When a neutral sodium interstitial in NaSrLaBr6 (#143) (pure-element reservoirs, 27-atom supercell) is calculated with HSE (remark: doubtful: it includes the strain energy of another functional's geometry), the E_form is 1.1 eV. When substitutional lead on the silicon site (site 1 of 3) in Y2Ir3Si5 (#15) (substitution level 1/20) is calculated with PET-OMAD-S (machine-learned potential), the substitution energy is 2.8 eV. When substitutional bismuth on the tin site in CaNi4Sn2 (#140) (substitution level 1/8) is calculated with HSE03, the average DOS within approximately ±0.4 eV of the Fermi level is 0.437 states/eV per atom. We ran r2SCAN0 on Cd2AlBiO6 (#146) and found that its calculated energy gap between occupied and unoccupied states is 3.181 eV. When Sc3Se(001) surface (#63) (d_slab = 12.7 Å) is calculated with vdW-DF3-opt2, the workfunction is 3.4 eV. When a neutral oxygen-site vacancy (next to 2 Al) in Sr3TiAl2O9 (#164) (pure-element reservoirs, 45-atom supercell) is calculated with MACE-MPA-0 (machine-learned potential), the E_form is 0.5 eV. We ran GGA-PBEsol on a neutral lanthanum-site vacancy (site 2 of 5) in La14AlSn (#123) (pure-element reservoirs, 32-atom supercell) and found that its E_form is 1.4 eV. We ran r²SCAN on a neutral palladium-on-silver antisite (site 3 of 3) in Pd3Ag5 (#65) (supercell size: 32 atoms) and found that its average DOS within approximately ±0.4 eV of the Fermi level is 0.399 states/eV per atom. We ran r²SCAN on Ag2AlTe3 (#9) and found that its average DOS within approximately ±0.4 eV of the Fermi level is 0.451 states/eV per atom. When a neutral selenium-site vacancy (site 1 of 3) in Hg7Se3Te4 (#8) (supercell size: 42 atoms) is calculated with N12, the calculated energy gap between occupied and unoccupied states is 0.000 eV. We ran LDA on substitutional manganese on the arsenic site (6-fold site) in As2Se3 (#12) (substitution level 1/12) (remark: doubtful) and found that its calculated largest energy gap near the Fermi level is 0.204 eV. In experiments on undoped As2Se3 (phase not stated), the optical gap is 1.78 eV (single crystal, 298 K, photon energy where absorption coefficient is 100 cm-1). When the (001) surface of PbSeO4 (P21/c) (7.0 Å film) is calculated with r²SCAN, the electron affinity (EA) is 3.9 eV.